First-principles data

According to r²SCAN, Ni3Sr4O10 (space group Cmce) has a heat of formation of -2.05 eV atom⁻¹.
At the r2SCAN+rVV10 level, Al4AsP3 (space group P63mc) shows a ρ of 2.73 g/cm^3, an E_hull (compound itself excluded from the hull) of 8 meV per atom and a crystal binding energy relative to isolated atoms of 4.28 eV atom⁻¹.
According to HSE06, Be2PoTe (space group Pna21) has a calculated E_gap of 2.65 eV.
At the HSE06+D3 level, Ga2SbAs (space group I-42d) shows an average volume per atom of 24.7 A^3/atom.
At the r2SCAN+rVV10 level, CsDyS2 (space group P63/mmc) (remark: 4f moments left out) shows a magnetization M of 0.00 μB/atom.
According to r²SCAN, the neutral oxygen vacancy in Ta2Ti2Cu3NaO12 (space group Pn-3) has a change in total cell magnetization due to one vacancy of -2 μ_B.
At the r2SCAN+rVV10 level, rocksaline WMgN2 shows a ρ of 10.20 g/cm^3, an E_hull (compound itself excluded from the hull) of -228 meV per atom and a crystal binding energy relative to isolated atoms of 6.09 eV atom⁻¹.
At the r²SCAN level, the (01-13) surface of Sr2LaN2Cl (space group P-3m1) shows a surface energy γ of 0.55 J/m2.